Simulation summary

monoclinic HfO2 in P21/c, monoclinic, H_{i}-Mg_{Hf} pair, N↑ − N↓ equivalent to 0 μB at q = +1 and 1 μB at q = 0 by r2SCAN meta-GGA (remark: one charge is never the lowest (negative U); one vibration describes it poorly; the host also self-traps holes; from an extrapolated curve; such barriers missed their lab check, and real ones can be far lower) -> hole capture barrier Eb (classical, CCD, initial charge state q = 0) 0.59 eV, Eb (Marcus), hole capture, q = 0 0.64 eV
beta-Ga2O3, V_{O}-C_{O} pair, first O site 3-coordinate by Ga, mean 1.91 Å, second O site 4-coordinate by Ga, mean 2.01 Å, spin-only moments 0 μB (charge 0) and 1 μB (charge -1) by HISS (remark: one charge is never the lowest (negative U); one vibration describes it poorly; such barriers missed their lab check, and real ones can be far lower) -> ΔEb for electron capture, q = 0 (classical, from potential energy curves along the configuration coordinate) 0.37 eV
rutile SnO2, C_{O} defect, spin magnetic moments of 0 and 1 μB in charge states +4 and +3, respectively, metastable in charge state +3 by HSE06 hybrid DFT (remark: it has rearranged away from the named sites; one charge is never the lowest (negative U); the same atoms are lower as another defect; an unsure charge correction; such barriers missed their lab check, and real ones can be far lower) -> hole capture barrier Eb (classical, CCD, initial charge state q = +3) 0.45 eV
alpha-quartz SiO2 in P3221, Ge on Si's site next to interstitial Na, net spin 0 μB at charge +1 and 1 μB at charge 0, in a metastable form at charge 0 by HSE06 hybrid DFT (remark: one charge is never the lowest (negative U); the carrier changes its orbital on the way; such barriers missed their lab check, and real ones can be far lower) -> hole capture barrier Eb (classical, CCD, initial charge state q = 0) 2.02 eV
ordered Hf0.5Zr0.5O2 in Pc, monoclinic, H_{i}-W_{Hf} pair, spin magnetic moments of 1 and 2 μB in charge states +2 and +1, respectively, metastable in charge state +2 by HSE06 hybrid DFT (remark: the pair isn't bound at some charges; such barriers missed their lab check, and real ones can be far lower) -> ΔEb for electron capture, q = +2 (classical, from potential energy curves along the configuration coordinate) 0.87 eV, electron capture barrier from Marcus theory (initial charge state +2) 0.79 eV
bixbyite In2O3 in Ia-3, Ag on In's site, on the In site with 6 O neighbours at a mean 2.18 Å, net spin 1 μB at charge +1 and 0 μB at charge 0, in a metastable form at charge 0 by r2SCAN meta-GGA (remark: a lower electronic state was found; the host also self-traps holes; from an extrapolated curve; such barriers missed their lab check, and real ones can be far lower) -> hole capture barrier Eb (classical, CCD, initial charge state q = 0) 0.00 eV
hexagonal GaN, Fe_{Ga}-B_{Ga} pair, N↑ − N↓ equivalent to 5 μB at q = 0 and 4 μB at q = -1 by HSE06 hybrid DFT (remark: such barriers missed their lab check, and real ones can be far lower) -> ΔEb for electron capture, q = 0 (classical, from potential energy curves along the configuration coordinate) 0.01 eV, electron capture barrier from Marcus theory (initial charge state 0) 0.00 eV, hole capture barrier Eb (classical, CCD, initial charge state q = -1) 1.91 eV, Eb (Marcus), hole capture, q = -1 1.83 eV
rutile TiO2 in P42/mnm, Pt on Ti's site, net spin 1 μB at charge +1 and 0 μB at charge 0 by HSE06 hybrid DFT (remark: depends on the cell's size; the host also self-traps holes; such barriers missed their lab check, and real ones can be far lower) -> hole capture barrier Eb (classical, CCD, initial charge state q = 0) 0.00 eV, Eb (Marcus), hole capture, q = 0 0.01 eV
B4 ZnO, C_{O} defect, N↑ − N↓ equivalent to 3 μB at q = +1 and 2 μB at q = 0 by DD-r2SCAN (remark: one charge is never the lowest (negative U); from an extrapolated curve; such barriers missed their lab check, and real ones can be far lower) -> ΔEb for electron capture, q = +1 (classical, from potential energy curves along the configuration coordinate) 0.09 eV
diamond cubic Si in Fd-3m, cubic, Ni_{i}-Bi_{Si} pair, N↑ − N↓ equivalent to 0 μB at q = +1 and 1 μB at q = 0 by r2SCAN meta-GGA (remark: the pair isn't bound at some charges; depends on the cell's size; from an extrapolated curve; such barriers missed their lab check, and real ones can be far lower) -> hole capture barrier Eb (classical, CCD, initial charge state q = 0) 2.40 eV
α-Al2O3 in R-3c, interstitial Ag, net spin 1 μB at charge 0 and 0 μB at charge -1, in a metastable form at charge 0 by r2SCAN meta-GGA (remark: one charge is never the lowest (negative U); one vibration describes it poorly; such barriers missed their lab check, and real ones can be far lower) -> ΔEb for electron capture, q = 0 (classical, from potential energy curves along the configuration coordinate) 0.00 eV, electron capture barrier from Marcus theory (initial charge state 0) 0.00 eV, Eb (Marcus), hole capture, q = -1 2.15 eV
hexagonal La2O3, C_{O} defect, spin magnetic moments of 0 and 1 μB in charge states +4 and +3, respectively, metastable in charge state +4 by HISS (remark: one charge is never the lowest (negative U); from an extrapolated curve; such barriers missed their lab check, and real ones can be far lower) -> ΔEb for electron capture, q = +4 (classical, from potential energy curves along the configuration coordinate) 0.41 eV
InGaZnO4 in P2/m, N on O's site next to Si on Ga's site, with its cations ordered, on the O site with 2 Ga + 2 Zn neighbours at a mean 2.03 Å, net spin 0 μB at charge +2 and 1 μB at charge +1, in a metastable form at charge +2 by DD-r2SCAN (remark: a lower electronic state was found; one vibration describes it poorly; from an extrapolated curve; such barriers missed their lab check, and real ones can be far lower) -> ΔEb for electron capture, q = +2 (classical, from potential energy curves along the configuration coordinate) 0.07 eV
tetragonal ZrSiO4 in I41/amd, tetragonal, V_{O} defect, N↑ − N↓ equivalent to 0 μB at q = +2 and 1 μB at q = +1 by HISS (remark: one charge is never the lowest (negative U); one vibration describes it poorly; such barriers missed their lab check, and real ones can be far lower) -> hole capture barrier Eb (classical, CCD, initial charge state q = +1) 0.67 eV, Eb (Marcus), hole capture, q = +1 0.48 eV
w-AlN, Pt_{Al} defect, N↑ − N↓ equivalent to 3 μB at q = 0 and 2 μB at q = -1 by HSE06 hybrid DFT (remark: from an extrapolated curve; such barriers missed their lab check, and real ones can be far lower) -> ΔEb for electron capture, q = 0 (classical, from potential energy curves along the configuration coordinate) 1.97 eV
cubic C in Fd-3m, cubic, V_{C}-Be_{C} pair, N↑ − N↓ equivalent to 1 μB at q = +1 and 0 μB at q = 0 by HSE06 hybrid DFT (remark: such barriers missed their lab check, and real ones can be far lower) -> hole capture barrier Eb (classical, CCD, initial charge state q = 0) 0.02 eV, Eb (Marcus), hole capture, q = 0 0.02 eV
3C-GaP, Ag_{Ga} defect, N↑ − N↓ equivalent to 1 μB at q = -1 and 0 μB at q = -2 by r2SCAN meta-GGA (remark: from an extrapolated curve; such barriers missed their lab check, and real ones can be far lower) -> hole capture barrier Eb (classical, CCD, initial charge state q = -2) 0.96 eV
alpha-quartz GeO2 in P3121, Mg on Ge's site, net spin 4 μB at charge +2 and 3 μB at charge +1, in a metastable form at charge +1 by r2SCAN meta-GGA (remark: it has rearranged away from the named sites; the same atoms are lower as another defect; the spin is unsure; a real capture probably passes through an excited state; one charge would lose its carrier to a band; one vibration describes it poorly; from an extrapolated curve; such barriers missed their lab check, and real ones can be far lower) -> hole capture barrier Eb (classical, CCD, initial charge state q = +1) 0.67 eV, Eb (Marcus), hole capture, q = +1 0.40 eV
rock-salt MgO, Ti_{Mg} defect, N↑ − N↓ equivalent to 1 μB at q = +1 and 2 μB at q = 0 by HISS (remark: the carrier changes its orbital on the way; from an extrapolated curve; such barriers missed their lab check, and real ones can be far lower) -> ΔEb for electron capture, q = +1 (classical, from potential energy curves along the configuration coordinate) 0.16 eV
monoclinic ZrO2 in P21/c, Ga on Zr's site, net spin 2 μB at charge +1 and 1 μB at charge 0, in a metastable form at charge +1 by HISS (remark: the same atoms are lower as another defect; the host also self-traps holes; from an extrapolated curve; such barriers missed their lab check, and real ones can be far lower) -> hole capture barrier Eb (classical, CCD, initial charge state q = 0) 0.03 eV, Eb (Marcus), hole capture, q = 0 0.04 eV
4H-SiC, H_{i}-Ti_{Si} pair, Si k-site, spin moment 1 μB at q = 0, 0 μB at q = -1, not the ground-state structure at q = 0 but a metastable one by r2SCAN meta-GGA (remark: one charge is never the lowest (negative U); from an extrapolated curve; such barriers missed their lab check, and real ones can be far lower) -> hole capture barrier Eb (classical, CCD, initial charge state q = -1) 0.03 eV
alpha-Ge, Sn_{Ge}-S_{Ge} pair, N↑ − N↓ equivalent to 1 μB at q = +1 and 0 μB at q = 0 by HSE06 hybrid DFT (remark: it has rearranged away from the named sites; one vibration describes it poorly; such barriers missed their lab check, and real ones can be far lower) -> hole capture barrier Eb (classical, CCD, initial charge state q = 0) 0.05 eV